## wurtzite AlN, H dopant on a N site, orientational average, spin-1/2 defects of charge -1 at 1×10²⁰ cm⁻³, off-site H in a vacancy-interstitial-type geometry, free-carrier scattering omitted
HSE06 (partly with r2SCAN force constants) + T-matrix and Boltzmann transport results
remark: the same calculation in r2SCAN missed its lab check on dopants that give free carriers; leaves out scattering by the defect's spin or reorientation; the change in the bonds probably reaches beyond the atoms calculated; from a small supercell, whose images affect the defect strongly; rough, as a distortion around the defect is nearly unstable
phonon thermal conductivity at 300 K with the defect's mass mismatch but unchanged force constants: 321 W/(m K)

## reaction Ni(cyclo[C(CHCH3)CHCHCHCH])(EtCp)* → Ni(EtCp)* + cyclo[C(CHCH3)CHCHCHCH]* on Si-terminated NiSi2(111)
optB88-vdW//rev-vdW-DF2 results
remark: the same calculation in rev-vdW-DF2 missed its lab check
energy barrier for the surface reaction from the adsorbed initial state: 0.15 eV

## NH₄⁺-assisted Si–O cleavage by aqueous HF₂⁻ in the Si(OSiH₃)₃-OH model of SiO₂, 1 M pre-complexed etchant, +3 explicit H2O, associative route
ωB97M-V/C-PCM//B3LYP-D4 results
remark: this method missed its lab check
G(product complex) − G(separated reactants) at 25 °C: 3.0 kJ mol⁻¹

## reduced-density amorphous InGaZnO₄ (ρ = 5.24 g cm⁻³), O atom (bonded to 2 In and 1 Zn; to 3 In and 1 Zn without the defect; 2.98 Å from the defect) at interstitial H (charge -1; as a hydroxyl; nearest metals Zn at 2.5 Å, Ga at 2.5 Å, In at 2.6 Å, In at 2.7 Å and Zn at 3.0 Å)
r2SCAN meta-GGA results
remark: such values missed their lab check; a learned potential made the glass; metals trap two of the electrons, and in HSE06 such forms are almost never as stable as charge +1; includes a lasting rearrangement of the glass
¹⁷O C_Q: 3.62 MHz
quadrupolar asymmetry parameter η_Q: 0.32

## gas-phase reaction La(NEt2)3 + NH3 → La(NH2)(NEt2)2 + HNEt2
PBE0-D3(BJ) results
modulus of the imaginary harmonic frequency of the transition structure: 1235 cm-1
breaking N-H bond length in the transition state: 1.274 angstrom
breaking La-N bond length in the transition state: 2.524 angstrom
d_TS(N-H), forming bond: 1.356 angstrom
d_TS(La-N), forming bond: 2.551 angstrom

## a-Ga-Zn-O (cation ratio Ga:Zn = 5:1), Ga atom (neighbours O at 1.84, 1.85, 1.87 and 1.87 Å; nearest metal Zn at 2.80 Å; 5.1 Å from the defect) at an O vacancy (charge +1; the missing O was bonded to 3 Ga; nearest metals Ga at 2.0 Å, Ga at 2.4 Å, Ga at 2.5 Å, Ga at 3.1 Å and Zn at 3.5 Å)
HSE06 on r2SCAN geometries results
remark: not checked against measurements; a learned potential made the glass; this method's Ga and In couplings were 30 to 70% too small in two measured radicals; the isotropic part lacks core polarization; this form is never the stable one in HSE06
isotropic hyperfine parameter for ⁶⁹Ga: 96.0 MHz
principal hyperfine parameter A_ii(⁶⁹Ga), smallest by absolute value: 93.0 MHz
principal ⁶⁹Ga HFCC (middle in magnitude): 93.0 MHz
⁶⁹Ga hyperfine coupling A_zz (largest-magnitude principal value): 103 MHz

## wurtzite Al₀.₆₇Sc₀.₃₃N doped with 8.33% B on the cation sites, (0001) film, 0% epitaxial strain, one Al₂₈Sc₁₆B₄N₄₈ SQS supercell, single-domain state
DFT (PBEsol) results
remark: the same calculation in r2SCAN+rVV10 missed its lab check
effective piezoelectric coefficient d33,f of a clamped film along the film normal: 13.70 pm/V

## interstitial O at the (101)[010] symmetric tilt grain boundary in θ-CuAl2, 4.34 solute atoms per nm²
r2SCAN + Landauer transport results
remark: this method missed its lab check on pure metals' clean boundaries; a lower structure of the clean boundary exists
solute-induced increase in specific grain boundary resistance: 0.333 fΩ m²
RA product: 1.00 fΩ m²
average probability of electron reflection: 49.5 %
conductance per area from the Landauer formula: 0.4935 ×10¹⁵ S/m²

## gas-phase reaction [Be(OtBu)2]2 → 2 Be(OtBu)2
a collision-limit estimate on ωB97M(2)//PBE0-D3(BJ) results
remark: not checked against measurements
maximum possible log10 k∞ at 200 °C, k∞ in s⁻¹: -2.6
maximum possible log10 k∞ at 300 °C, k∞ in s⁻¹: 1.7
maximum possible log10 k∞ at 400 °C, k∞ in s⁻¹: 4.7

## gas-phase reaction Sr(C5Me5)2 + NH3 → Sr(C5Me5)(NH2) + C5Me5H
ωB97M(2)//PBE0-D3(BJ) results
remark: not checked against measurements
ΔH_298K for the reaction: 133.6 kJ mol⁻¹

## gas-phase reaction SiH3(NiPr2) + H2O → SiH2(NiPr2)(OH) + H2
CCSD(T)//PBE0-D3(BJ) results
ΔH_298K for the reaction: -98.2 kJ mol⁻¹

## bare TiN(100) slab, inhibitor layer of butanoic acid (bound by nPrCOOH → C4H7O2* + ½ H2), cell footprint 1.78 nm²
RPBE//r2SCAN+rVV10 results
remark: r2SCAN+rVV10 missed its lab check on layers' densities and losses; its electronic state is in doubt
stepwise reaction energy per added molecule for a coverage increase from 0 to 0.6 molecules/nm²: -1.38 eV
stepwise reaction energy per added molecule for a coverage increase from 0.6 to 1.1 molecules/nm²: -1.15 eV
stepwise reaction energy per added molecule for a coverage increase from 1.1 to 1.7 molecules/nm²: -1.19 eV
stepwise reaction energy per added molecule for a coverage increase from 1.7 to 2.2 molecules/nm²: -1.30 eV
stepwise reaction energy per added molecule for a coverage increase from 2.2 to 3.4 molecules/nm²: -1.12 eV
stepwise reaction energy per added molecule for a coverage increase from 3.4 to 3.9 molecules/nm²: -1.41 eV